formula; system; theory; remark; vacuum level offset between the modified and unmodified surfaces (modified minus unmodified), referenced to the bulk-like region of the slab [eV]
H-saturated 4H-SiC(0001) (one H on each topmost Si) after 6.1 HCl/nm² of adsorption; surface unit cell of 0.98 nm²; HSE06//r2SCAN+rVV10; "a rebuilt layer, which a real surface needn't reach; on the hexagonally stacked one of this polytype's two terraces; r2SCAN+rVV10 missed its lab check on level shifts"; 0.57